{"compound": "InAlN2", "space_group": "I-42d", "method": "DFT-PBEsol", "ΔHf [eV/atom]": -0.74}
{"compound": "Pb3S2Se", "space_group": "Immm", "system": "(010) surface, 6.0 Å film", "method": "r2SCAN+rVV10", "EA [eV]": 2.69}
{"compound": "monoclinic In2GaAlP4", "space_group": "Cm, No. 8", "system": "(010) face, 10.0 Å film", "method": "r2SCAN+D4", "ionisation energy [eV]": 5.58}
{"compound": "rock-salt MgSe", "space_group": "Fm-3m, No. 225", "system": "(001) face, 5.4 Å film", "method": "HSE06@PBE", "computed minimum direct band gap [eV]": 3.465, "measured": "bulk MgSe (zinc blende, F-43m): band gap = 4.05 eV (300 K)"}
{"compound": "In3GaSe2S2", "space_group": "P3m1", "system": "Al substituting for Ga, under -3% of biaxial strain in the (0001) plane, 1 in 4", "method": "HSE06@PBE", "computed electronic gap between occupied and empty levels [eV]": 1.971}
{"compound": "AlS", "space_group": "P63mc", "system": "I substituting for S (site 1 of 4), 1 in 24", "method": "PBEsol+D3(BJ)", "computed largest energy gap near the Fermi level [eV]": 1.076, "computed electronic gap between occupied and empty levels [eV]": 0.000}
{"compound": "orthorhombic Si3Ge", "space_group": "Imm2, No. 44", "method": "HSE06@PBE", "computed band gap Eg [eV]": 0.83}
{"compound": "monoclinic RhMnS4", "space_group": "P21/c, No. 14", "method": "PET-OMat-S (machine-learned potential)", "lowest zone-centre optic mode frequency (negative when imaginary) [cm-1]": 165.6}
{"compound": "alpha-BeSO4", "system": "neutral Be vacancy, 30-atom cell", "method": "AM05", "net magnetic moment of the simulation cell (spin only) [μB]": 2, "max. atomic spin moment ms [μB]": 0.280}
{"compound": "WS2", "system": "P-on-S substitution in a sheet, 1 in 24", "method": "DFT-PBE", "computed largest energy gap near the Fermi level [eV]": 1.674, "computed electronic gap between occupied and empty levels [eV]": 0.000}
{"compound": "tetragonal Sc6InAlC2", "space_group": "P4/mmm, No. 123", "system": "W-on-Sc substitution (site 3 of 3), 1 in 18", "method": "DFT-PBE", "remark": "doubtful: the average over energy may be far from the value at the Fermi level itself, and can even change the other way", "electronic density of states near the Fermi level (within about 0.4 eV) [states/eV per atom]": 0.366}
{"compound": "Ge2BiSb3Te8", "space_group": "Pm", "system": "sheet, 1 layer", "method": "DFT-PBE", "remark": "doubtful", "EA [eV]": 4.85}
{"compound": "orthorhombic Li2MnF4", "space_group": "Cmmm, No. 65", "system": "neutral Mn vacancy, 28-atom cell, from the pure elements", "method": "DFT-PBEsol", "formation enthalpy [eV]": 2.58}
{"compound": "trigonal NbWS3Te", "space_group": "P3m1, No. 156", "system": "I-on-Te substitution, under +0.8% of biaxial strain in the (0001) plane (on the ordered crystal's own axes), 1 in 4", "method": "DFT (LDA)", "remark": "doubtful", "electronic density of states near the Fermi level (within about 0.4 eV) [states/eV per atom]": 0.343}
{"compound": "rhombohedral In4AlP5", "space_group": "R3m, No. 160", "system": "(11-20) face, 6.2 Å film", "method": "DFT-PBE", "ionisation energy [eV]": 5.34}
{"compound": "SbI3", "system": "2D sheet", "method": "DFT (LDA)", "ionisation energy [eV]": 6.05}
{"compound": "thortveitite-type In2Si2O7", "system": "neutral O vacancy (site 2 of 3), 33-atom cell", "method": "DFT (LDA)", "computed largest energy gap near the Fermi level [eV]": 2.086, "computed electronic gap between occupied and empty levels [eV]": 2.086}
{"compound": "4H-SiC", "space_group": "P63mc, No. 186", "system": "N-on-C substitution (site 2 of 2), 1 in 16", "method": "mBJ", "remark": "doubtful", "net magnetic moment of the simulation cell (spin only) [μB]": 0.183, "max. atomic spin moment ms [μB]": 0.016}
{"compound": "rhombohedral SrCa3O4", "space_group": "R-3m, No. 166", "method": "DFT-PBEsol", "cell volume per atom [Å3/atom]": 14.3}
{"compound": "LaYO3", "space_group": "P-3m1", "system": "(11-20) surface, 3.8 Å film", "method": "hybrid DFT (HSE06)", "computed band gap Eg [eV]": 3.85}
{"compound": "tetragonal Mg4ZrGeO8", "space_group": "I-4, No. 82", "method": "DFT-PBEsol", "crystal density [g cm⁻³]": 3.563, "mean distance to the closest neighbouring atom [Å]": 1.885, "unit-cell parameter a [Å]": 7.224, "c-axis length [Å]": 6.950, "average distance d_avg from Ge to the 4 nearest atoms [Å]": 1.784, "average distance d_avg from Zr to the 4 nearest atoms [Å]": 1.955}
{"compound": "Cu3Au-type HfIr3", "system": "neutral Hf vacancy, 32-atom cell, Hf-rich", "method": "DFT-PBEsol", "formation enthalpy [eV]": 6.60}
{"compound": "GeSiN2O", "space_group": "Cc", "system": "Br substituting for O, 1 in 6", "method": "DFT-PBEsol", "unit-cell parameter a [Å]": 9.458, "lattice constant b [Å]": 5.681, "c-axis length [Å]": 5.010, "average distance from the dopant site to its 2 nearest neighbors [Å]": 2.497, "relative change in volume per atom [%]": 3.317}
{"compound": "GaP", "system": "(110) face, 13.5 Å film", "method": "MS2", "computed band gap Eg [eV]": 1.17, "measured": "bulk GaP (zinc blende, F-43m): band gap = 2.26 eV (indirect)"}